Computed values

formula	space group	functional	average interband ε₂ between 800 and 2500 nm
hexagonal BaRh6As4	#187	r2SCAN meta-GGA	26
tetragonal MoFeNi6	#123	r2SCAN meta-GGA	57
hexagonal Cu3Au3Zn	#176	r2SCAN meta-GGA	27
CrNiPd2	P4/mmm	r2SCAN meta-GGA	41
tetragonal Y2HfInN	#123	r2SCAN meta-GGA	12
tetragonal Ca3ZnGa2	#123	r2SCAN meta-GGA	22
rhombohedral Hf4MnIr2	#166	r2SCAN meta-GGA	19
tetragonal BaRuGa2Al	#123	r2SCAN meta-GGA	7.1
Mo2AlSi3	P4mm	r2SCAN meta-GGA	11
tetragonal Sr2PdZn4Ge3	#115	r2SCAN meta-GGA	20
orthorhombic Ti4Ir3Cu	#69	r2SCAN meta-GGA	44
orthorhombic Pt2GaCrO8	#65	r2SCAN meta-GGA	7.1
LiSc2SnO	P4/mmm	r2SCAN meta-GGA	12
tetragonal Co2RuInC	#123	r2SCAN meta-GGA	25
hexagonal Hf6PtAs2	#189	r2SCAN meta-GGA	30
tetragonal CaPt4Au8	#139	r2SCAN meta-GGA	39